With rev-vdW-DF2, we obtain for dissociation of adsorbed H2 into 2 adsorbed H on Ru(10-15) precovered with 1.8 2,3-dimethylbutadiene per nm² (1.69 nm² cell, dmbd: 2,3-dimethylbutadiene) (remark: this method missed its lab check on clean surfaces' barriers; no saddle was found on the path) an energy of the proposed path's top above the separately adsorbed products of 0.76 eV and an energy of the proposed path's top relative to the gas-phase reactant of -0.55 eV.
With RPBE//rev-vdW-DF2, we obtain for the SiH2I–I bond-breaking step SiH2I2* → SiH2I* + I* on Si-terminated CoSi2(111) with 6.3 CH2CHCH2 nm⁻² preadsorbed (periodic surface cell of 1.12 square nanometres) (remark: the surface itself rearranges; the layer rearranges into a higher form than its reference, and a lower one may exist; the search may have missed a lower arrangement of the layer; a lower path may have been missed; no saddle, and the path may rise further; the top lies below the separated reactants or products) an energy of the proposed path's top above the separately adsorbed products of -0.26 eV.
With r2SCAN+rVV10//rev-vdW-DF2, we obtain for the reaction WCl* → W* + Cl* on Si-terminated tetragonal WSi2(112) precovered with 14.5 O per nm² (1.24 nm² cell) (remark: the same calculation in rev-vdW-DF2 missed its lab check on clean surfaces' barriers; the surface itself rearranges; the layer rearranges into a higher form than its reference, and a lower one may exist; an adsorbed state may be short-lived; the layer has a lower arrangement that the search missed; the barrier may be too high, as the path starts above the reactants' lowest state; may include a further rebuilding of the surface; no saddle, and the path may rise further) an energy of the proposed path's top above the separately adsorbed products of 1.95 eV.
With optB88-vdW//rev-vdW-DF2, we obtain for the reaction H2O2* → 2 OH* on Mo(110) precovered with 1.7 PhEt per nm² (1.75 nm² cell, PhEt: ethylbenzene) (remark: the same calculation in rev-vdW-DF2 missed its lab check on clean surfaces' barriers; the search may have missed a lower arrangement of the layer; no saddle, as the path falls straight to the products; a reactant or product has no intact minimum) an energy of the proposed path's top above the separately adsorbed products of 5.21 eV and an energy of the proposed path's top relative to the gas-phase reactant of -0.78 eV.